{"formula": "amorphous In-Zn mixed oxide with a molar In-to-Zn ratio of 1:5", "case": "O atom (bonded to 2 In and 2 Zn; 2.74 Å from the defect) at an O vacancy (charge +2; the missing O was bonded to 3 In and 2 Zn; nearest metals In at 2.5 Å, In at 2.5 Å, Zn at 2.5 Å, In at 2.6 Å and Zn at 2.7 Å)", "xc": "r2SCAN meta-GGA", "remark": "such values missed their lab check; a learned potential made the glass", "nuclear quadrupole coupling constant C_Q of ¹⁷O [MHz]": 3.92, "EFG asymmetry parameter η": 0.34}
{"formula": "underdense amorphous InGaZnO4 of density 4.75 g/cm³", "case": "O atom (bonded to 1 In, 2 Ga and 1 Zn at 1.88 to 2.61 Å), defect-free, quenched sample 4", "xc": "r2SCAN with semicore states", "remark": "such values missed their lab check; a learned potential made the glass", "nuclear quadrupole coupling constant C_Q of ¹⁷O [MHz]": 2.58}
{"formula": "amorphous form of In2O3", "case": "O atom (of a hydroxyl; neighbours In at 2.23 Å (which has 6 O), In at 2.32 Å (6 O), In at 2.33 Å (6 O); H at 0.970 Å; 0.97 Å from the defect) at interstitial H (charge +1; as a hydroxyl; nearest metals In at 2.5 Å, In at 2.6 Å, In at 2.7 Å, In at 2.8 Å and In at 3.0 Å)", "xc": "r2SCAN meta-GGA", "remark": "such values missed their lab check; a learned potential made the glass", "nuclear quadrupole coupling constant C_Q of ¹⁷O [MHz]": -6.03, "EFG asymmetry parameter η": 0.29}
{"formula": "amorphous In-Ga-Zn-O (In:Ga:Zn = 2:1:2)", "case": "O atom (bonded to 2 In and 1 Zn; 2.39 Å from the defect) at interstitial H (charge -1; as H on metal; nearest metals Zn at 1.7 Å, In at 1.8 Å, In at 2.4 Å, In at 3.1 Å and Zn at 3.6 Å)", "xc": "HSE06 on r2SCAN geometries", "remark": "such values missed their lab check; a learned potential made the glass; usually not the lowest form at this charge", "nuclear quadrupole coupling constant C_Q of ¹⁷O [MHz]": 4.38}
{"formula": "amorphous In-Ga-Zn-O (In:Ga:Zn = 1:1:2)", "case": "O atom (bonded to 2 In, 1 Ga and 1 Zn at 1.82 to 2.27 Å), defect-free, quenched sample 2", "xc": "r2SCAN meta-GGA", "remark": "such values missed their lab check; a learned potential made the glass", "nuclear quadrupole coupling constant C_Q of ¹⁷O [MHz]": -3.05, "EFG asymmetry parameter η": 0.55}
{"formula": "amorphous In-Ga-Zn-O (In:Ga:Zn = 4:1:1)", "case": "O atom (bonded to 2 In and 1 Ga; 2.60 Å from the defect) at an O vacancy (charge +2; the missing O was bonded to 2 In, 1 Ga and 1 Zn; nearest metals Ga at 2.3 Å, In at 2.3 Å, In at 2.5 Å, Zn at 2.7 Å and In at 3.6 Å)", "xc": "HSE06 on r2SCAN geometries", "remark": "such values missed their lab check; a learned potential made the glass; includes a lasting rearrangement of the glass", "nuclear quadrupole coupling constant C_Q of ¹⁷O [MHz]": 5.26}
{"formula": "amorphous In-Zn mixed oxide with a molar In-to-Zn ratio of 5:1", "case": "O atom (bonded to 4 In at 2.07 to 2.28 Å), defect-free, quenched sample 2", "xc": "HSE06 on r2SCAN geometries", "remark": "such values missed their lab check; a learned potential made the glass", "nuclear quadrupole coupling constant C_Q of ¹⁷O [MHz]": 4.11}
{"formula": "amorphous In-Ga-Zn-O (In:Ga:Zn = 3:1:1)", "case": "O atom (bonded to 2 In and 1 Ga; 3.39 Å from the defect) at interstitial H (charge -1; as a hydroxyl; nearest metals In at 2.7 Å, In at 2.7 Å, In at 2.9 Å, In at 3.0 Å and Ga at 3.0 Å)", "xc": "HSE06 on r2SCAN geometries", "remark": "such values missed their lab check; a learned potential made the glass; metals trap two of the electrons, and in HSE06 such forms are almost never as stable as charge +1", "nuclear quadrupole coupling constant C_Q of ¹⁷O [MHz]": 4.46}
{"formula": "amorphous In-Ga-Zn-O (In:Ga:Zn = 2:1:3)", "case": "O atom (bonded to 1 In, 1 Ga and 2 Zn; 3.16 Å from the defect) at an O vacancy holding two H (charge +2; as one H on metal and a hydroxyl; the missing O was bonded to 1 In and 3 Zn; nearest metals Zn at 1.7 Å, Zn at 2.2 Å, Zn at 2.2 Å, In at 2.5 Å and Zn at 3.0 Å)", "xc": "r2SCAN meta-GGA", "remark": "such values missed their lab check; a learned potential made the glass", "nuclear quadrupole coupling constant C_Q of ¹⁷O [MHz]": 2.09, "EFG asymmetry parameter η": 0.36}
{"formula": "amorphous In-Ga mixed oxide with a molar In-to-Ga ratio of 3:1", "case": "O atom (bonded to 3 In; to 4 In without the defect; 1.92 Å from the defect) at interstitial H (charge -1; as a hydroxyl; nearest metals In at 2.6 Å, In at 2.6 Å, In at 2.6 Å, In at 2.8 Å and In at 3.1 Å)", "xc": "r2SCAN meta-GGA", "remark": "such values missed their lab check; a learned potential made the glass; it may ionize in a larger cell; metals trap two of the electrons, and in HSE06 such forms are almost never as stable as charge +1; includes a lasting rearrangement of the glass; the sign means little, as η is near 1", "nuclear quadrupole coupling constant C_Q of ¹⁷O [MHz]": -3.30, "EFG asymmetry parameter η": 0.96}
{"formula": "amorphous In-Ga-Zn-O (In:Ga:Zn = 1:2:1)", "case": "O atom (bonded to 1 Ga and 2 Zn; 3.72 Å from the defect) at interstitial H (charge +1; as a hydroxyl; nearest metals Zn at 2.5 Å, Zn at 2.5 Å, Zn at 2.5 Å, Ga at 3.2 Å and Ga at 3.2 Å)", "xc": "HSE06 on r2SCAN geometries", "remark": "such values missed their lab check; a learned potential made the glass", "nuclear quadrupole coupling constant C_Q of ¹⁷O [MHz]": 3.21}
{"formula": "amorphous In-Zn mixed oxide with a molar In-to-Zn ratio of 2:1", "case": "O atom (bonded to 2 In and 2 Zn; 3.74 Å from the defect) at an O vacancy holding two H (charge 0; as two H on metals; the missing O was bonded to 2 In and 2 Zn; nearest metals In at 2.1 Å, Zn at 2.2 Å, Zn at 2.3 Å, In at 2.3 Å and Zn at 3.3 Å)", "xc": "HSE06 on r2SCAN geometries", "remark": "such values missed their lab check; a learned potential made the glass", "nuclear quadrupole coupling constant C_Q of ¹⁷O [MHz]": 2.57}